DFT results

NiAu2Te2 in Ibam was studied in r2SCAN, where its number of electrons in occupied 3d states per Ni atom equals 8.9, its occupied Ni 3d band center relative to the Fermi level equals -1.80 eV, its number of electrons in occupied 5d states per Au atom equals 9.6, its occupied Au 5d band center relative to the Fermi level equals -4.49 eV, its number of electrons in occupied 5s states per Te atom equals 1.9 and its occupied Te 5s band center relative to the Fermi level equals -12.10 eV.
Within r2SCAN, YSc2Ga2 in P4/mbm is found to have a number of electrons in occupied 4p states per Ga atom of 2.5 and an occupied Ga 4p band center relative to the Fermi level of -1.81 eV.
Within r2SCAN, ThFe4Al8 in I4/mmm is found to have a number of electrons in occupied 6d states per Th atom of 3.2, an occupied Th 6d band center relative to the Fermi level of -2.83 eV, a number of electrons in occupied 5f states per Th atom of 0.6, an occupied Th 5f band center relative to the Fermi level of -1.47 eV, a number of electrons in occupied 3d states per Fe atom of 6.9 and an occupied Fe 3d band center relative to the Fermi level of -2.18 eV.
Within r2SCAN, Cu3AuIn in Imma is found to have a number of electrons in occupied 3d states per Cu atom of 9.8, an occupied Cu 3d band center relative to the Fermi level of -2.97 eV, a number of electrons in occupied 5d states per Au atom of 9.7, an occupied Au 5d band center relative to the Fermi level of -5.25 eV, a number of electrons in occupied 5s states per In atom of 1.3 and an occupied In 5s band center relative to the Fermi level of -6.40 eV.
Ac2ReO5 in I4/m was studied in r2SCAN, where its number of electrons in occupied 6d states per Ac atom equals 1.0, its actinium 6d band centre (filled states only, valence band top at zero) equals -3.55 eV, its number of electrons in occupied 5f states per Ac atom equals 0.4, its actinium 5f band centre (filled states only, valence band top at zero) equals -2.86 eV, its number of electrons in occupied 5d states per Re atom equals 4.6 and its rhenium 5d band centre (filled states only, valence band top at zero) equals -4.26 eV.
Within r2SCAN, ScBC in P63/mmc is found to have a number of electrons in occupied 3d states per Sc atom of 2.0, an occupied Sc 3d band center relative to the Fermi level of -3.48 eV, a number of electrons in occupied 2p states per B atom of 2.4, a number of electrons in occupied 2p states per C atom of 3.3 and an occupied C 2p band center relative to the Fermi level of -6.58 eV.
Within r2SCAN, CaCuP2 in Fmm2 is found to have a number of electrons in occupied 3d states per Cu atom of 9.7, an occupied Cu 3d band center relative to the Fermi level of -3.27 eV, a number of electrons in occupied 3p states per P atom of 4.1 and an occupied P 3p band center relative to the Fermi level of -3.06 eV.
LaZr2Co9 in R-3m was studied in r2SCAN, where its number of electrons in occupied 5d states per La atom equals 2.7, its occupied La 5d band center relative to the Fermi level equals -2.91 eV, its number of electrons in occupied 4f states per La atom equals 0.3, its occupied La 4f band center relative to the Fermi level equals -1.93 eV, its number of electrons in occupied 4d states per Zr atom equals 3.2 and its occupied Zr 4d band center relative to the Fermi level equals -2.61 eV.
Within r2SCAN, Ce3NiSi3 in Imm2 is found to have a number of electrons in occupied 3p states per Si atom of 2.8 and an occupied Si 3p band center relative to the Fermi level of -2.58 eV.
Within r2SCAN, Eu7Cl2F12 in P-6 is found to have a number of electrons in occupied 5d states per Eu atom of 0.7, a europium 5d band centre (filled states only, valence band top at zero) of -7.92 eV, a number of electrons in occupied 4f states per Eu atom of 7.0, a europium 4f band centre (filled states only, valence band top at zero) of -0.24 eV, a number of electrons in occupied 3p states per Cl atom of 5.4 and a chlorine 3p band centre (filled states only, valence band top at zero) of -6.46 eV.
Pd5AuIn3 in P63/mcm was studied in r2SCAN, where its number of electrons in occupied 4d states per Pd atom equals 9.4, its occupied Pd 4d band center relative to the Fermi level equals -2.91 eV, its number of electrons in occupied 5d states per Au atom equals 9.7, its occupied Au 5d band center relative to the Fermi level equals -4.51 eV, its number of electrons in occupied 5s states per In atom equals 1.1 and its occupied In 5s band center relative to the Fermi level equals -6.18 eV.
TaNiRuRh in Pmmm was studied in r2SCAN, where its number of electrons in occupied 4d states per Rh atom equals 8.2 and its occupied Rh 4d band center relative to the Fermi level equals -3.25 eV.
Within r²SCAN+U, AcAlPuO6 in P312 is found to have a number of electrons in occupied 3p states per Al atom of 0.6, an aluminum 3p band centre (filled states only, valence band top at zero) of -4.09 eV, a number of electrons in occupied 6d states per Ac atom of 0.9, an actinium 6d band centre (filled states only, valence band top at zero) of -3.11 eV, a number of electrons in occupied 5f states per Ac atom of 0.4 and an actinium 5f band centre (filled states only, valence band top at zero) of -2.41 eV.
Within r2SCAN, SrCaPtAg in Amm2 is found to have a number of electrons in occupied 5d states per Pt atom of 9.5, an occupied Pt 5d band center relative to the Fermi level of -2.58 eV, a number of electrons in occupied 4d states per Ag atom of 9.9 and an occupied Ag 4d band center relative to the Fermi level of -5.29 eV.
La2YSe3 in P-3m1 was studied in r²SCAN+rVV10, where its number of electrons in occupied 5d states per La atom equals 2.2, its number of electrons in occupied 4f states per La atom equals 0.2, its occupied La 4f band center relative to the Fermi level equals -2.19 eV, its number of electrons in occupied 4d states per Y atom equals 2.1, its number of electrons in occupied 4p states per Se atom equals 4.5 and its occupied Se 4p band center relative to the Fermi level equals -4.71 eV.
Ca9Al4 in I4/m was studied in r2SCAN, where its number of electrons in occupied 3p states per Al atom equals 3.5 and its occupied Al 3p band center relative to the Fermi level equals -0.98 eV.